DFT results

Q: What does LAK on r2SCAN geometries give for the pure edge threading dislocation with b = 1/3⟨11-20⟩ in indium nitride InN [P6$_{3}$mc] (Burgers vector 1/3⟨11-20⟩, line along [0001], glide plane (1-100), core structure: 4 ring, dipole array with cores 20 Å apart) (remark: the same calculation in HSE06 missed its lab check; the cell has little or no gap, so it may not be converged)?
A: The highest filled level above the bulk valence band (with a bulk gap of 0.23 eV) is 0.32 eV and the lowest empty level above the bulk valence band (with a bulk gap of 0.23 eV) is 0.34 eV.

Task: estimate the rev-vdW-DF2//r2SCAN+rVV10 result for the etch step (*N)2(*NH)Si(NH2) + HF(g) + HF(g) → (*N)2(*NH)SiF + HF(g) + NH3(g) (HF replacing NH2, with a second HF as the proton's relay) on β-Si$_{3}$N$_{4}$(0001) with a NH$_{2}$ coverage of 6.0 nm⁻² and a NH coverage of 6.0 nm⁻² (1.50 nm^2 surface supercell) (remark: r2SCAN+rVV10 missed its lab check on barriers; a higher saddle may lie on the way; the saddle covers only a later part of the step).
Answer: activation barrier (from an intermediate) 1.15 eV and transition-state energy (relative to the separated reactants) -0.43 eV

Task: estimate the HSE06 on r2SCAN geometries result for a Zn atom (bonded to 3 O and 1 H; to 4 O without the defect; 1.69 Å from the defect) at interstitial H (charge -1; as H on metal; nearest metals Zn at 1.6 Å, Zn at 1.7 Å, Ga at 2.3 Å, Zn at 2.9 Å and Zn at 3.0 Å) in amorphous indium gallium zinc oxide with an atomic ratio of In:Ga:Zn = 1:3:6 (remark: such values missed their lab check; a learned potential made the glass; usually not the lowest form at this charge; the sign means little, as η is near 1).
Answer: quadrupole coupling C_Q of ⁶⁷Zn -18.8 MHz

Task: estimate the r²SCAN result for an O atom (bonded to 1 In, 1 Ga and 1 Zn; 2.99 Å from the defect) at an O vacancy (charge 0; the missing O was bonded to 1 In, 1 Ga and 2 Zn; nearest metals Ga at 1.5 Å, Zn at 1.5 Å, Zn at 2.3 Å, In at 2.7 Å and Ga at 3.4 Å) in amorphous indium gallium zinc oxide with an atomic ratio of In:Ga:Zn = 1:3:2 (remark: not checked against measurements; a learned potential made the glass; with the core hole its sign may differ).
Answer: initial-state O 1s binding-energy shift (relative to its element's mean in the defect-free film) 0.05 eV and initial-state O 1s binding-energy shift (relative to the same atom without the defect) 0.04 eV